First-principles data

rock-salt lanthanum monoselenide
functional: isotropic Eliashberg theory in PBEsol
isotropic Migdal–Eliashberg critical temperature: 0.0 K
experiment: superconducting temperature = 1.02 K (NaCl type)

BaC (C2/m, No. 12)
functional: isotropic Eliashberg theory in PBEsol
isotropic Migdal–Eliashberg critical temperature: 0.0 K

Zr6PbBi (Pm-3, No. 200)
functional: isotropic Eliashberg theory in PBEsol
isotropic Migdal–Eliashberg critical temperature: 10.6 K

Ni3InSnS2 (R-3m)
functional: isotropic Eliashberg theory in PBEsol
isotropic Migdal–Eliashberg critical temperature: 0.0 K

Ra4AuHg2Tl (R-3m, No. 166)
functional: isotropic Eliashberg theory in PBEsol
isotropic Migdal–Eliashberg critical temperature: 0.4 K

MoAlSi (Fdd2, No. 43)
functional: isotropic Eliashberg theory in PBEsol
isotropic Migdal–Eliashberg critical temperature: 0.0 K

TaNb2Sn (P4_2/mmc, No. 131)
functional: isotropic Eliashberg theory in PBEsol
isotropic Migdal–Eliashberg critical temperature: 13.9 K
experiment: TaNb2Sn (Pm-3n): superconducting temperature = 16.4 K

Sc2ZrC2 (R-3m)
functional: isotropic Eliashberg theory in PBEsol
isotropic Migdal–Eliashberg critical temperature: 0.0 K

L21 ScCu2Al
functional: isotropic Eliashberg theory in PBEsol
isotropic Migdal–Eliashberg critical temperature: 0.0 K

CuZnSe2 (I-42d, No. 122)
functional: isotropic Eliashberg theory in PBEsol
isotropic Migdal–Eliashberg critical temperature: 0.3 K

Hf6CoBi2 (P-62m, No. 189)
functional: isotropic Eliashberg theory in PBEsol
isotropic Migdal–Eliashberg critical temperature: 0.4 K

SrZn2Al2 (I4/mmm, No. 139)
functional: isotropic Eliashberg theory in PBEsol
isotropic Migdal–Eliashberg critical temperature: 0.0 K

NbMoN (P4/nmm, No. 129)
functional: isotropic Eliashberg theory in PBEsol
isotropic Migdal–Eliashberg critical temperature: 0.7 K

Na2Au (I4/mcm, No. 140)
functional: isotropic Eliashberg theory in PBEsol
isotropic Migdal–Eliashberg critical temperature: 0.0 K

Li2RhGa (F-43m, No. 216)
functional: isotropic Eliashberg theory in PBEsol
isotropic Migdal–Eliashberg critical temperature: 0.0 K

ReOs3 (P6_3/mmc, No. 194)
functional: isotropic Eliashberg theory in PBEsol
isotropic Migdal–Eliashberg critical temperature: 0.1 K

Li2ZnGe (P6_3/mmc, No. 194)
functional: isotropic Eliashberg theory in PBEsol
isotropic Migdal–Eliashberg critical temperature: 0.0 K

CsPtPb (P2_1/m, No. 11)
functional: isotropic Eliashberg theory in PBEsol
isotropic Migdal–Eliashberg critical temperature: 0.4 K

NbBe2 (Fd-3m, No. 227)
functional: isotropic Eliashberg theory in PBEsol
isotropic Migdal–Eliashberg critical temperature: 0.0 K
experiment: superconducting temperature = 2.15 K (cubic)

Ca3Al2Si4 (P-3m1, No. 164)
functional: isotropic Eliashberg theory in PBEsol
isotropic Migdal–Eliashberg critical temperature: 2.6 K

Ta4GaC3 (R-3m, No. 166)
functional: isotropic Eliashberg theory in PBEsol
isotropic Migdal–Eliashberg critical temperature: 3.8 K

Li3Cu (Pm-3m)
functional: isotropic Eliashberg theory in PBEsol
isotropic Migdal–Eliashberg critical temperature: 0.4 K

YRe2 (Fd-3m, No. 227)
functional: isotropic Eliashberg theory in PBEsol
isotropic Migdal–Eliashberg critical temperature: 6.8 K
experiment: YRe2 (Laves, P63/mmc): superconducting temperature = 1.8 K

ZrTi2O (Cmmm, No. 65)
functional: isotropic Eliashberg theory in PBEsol
isotropic Migdal–Eliashberg critical temperature: 0.1 K